According to LAK on r2SCAN geometries, an In atom (bonded to 6 O; 3.84 Å from the defect) at an O vacancy holding two H (charge 0; as two H on metals; the missing O was bonded to 1 In, 1 Ga and 1 Zn; nearest metals Ga at 1.8 Å, Zn at 1.9 Å, In at 2.2 Å, Ga at 3.2 Å and Ga at 3.5 Å) in amorphous oxide with a metal composition of In:Ga:Zn = 3:2:1 (remark: such values missed their lab check, which had only other elements; a learned potential made the glass) has a ¹¹⁵In C_Q of -196 MHz.
According to HSE06, a regular Si-Si bond near the interface of SiO2 on Si(001) (model 3) (1.6 Å into the Si from interface 1, total charge 0, reaction: Si-Si + H2S → Si-SH + H-Si) (remark: one path at one site in one model; an end point may not be fully relaxed; more than one step, with one saddle converged; not checked against measurements) has a barrier for the forward reaction of 2.13 eV.
At the LC-ωPBE-D3(BJ)/SMD//B3LYP-D4 level, the aqueous cleavage of the Ge-Ge bond of GeH2-Ge on an edge of a ten-atom cage cut from germanium and capped with H, as on a (100) face (a cluster model of germanium) by F⁻ (reactants plus 3 explicit H2O, etchant conc. 1 M, direct non-adduct route) (remark: this method missed its lab check; ωB97M-V's barriers for Ge and SiGe are far above those from measured etch rates) shows a free energy of activation ΔG_act (25 °C, max. rise from reactants or any prior minimum) of 172.0 kJ mol⁻¹ and a per-bond log10 TST rate (rate in s⁻¹) for 1 M etchant at T = 25 °C of -17.3.
According to r2SCAN, H-doped anatase TiO₂ (I41/amd) with 3.12% of the O sites substituted (1.8×10²¹ cm⁻³) (periodic dopants in charge state q = 0, undoped lattice parameters from r2SCAN, w/o SOC) (remark: the same calculation in HSE06 missed its lab check) has an optical effective mass m*_opt from rigidly filling the undoped host's conduction band with as many electrons of 1.11 m0 and a ħω_p (unscreened, undoped host in the RBA, equal electron density) of 1.51 eV.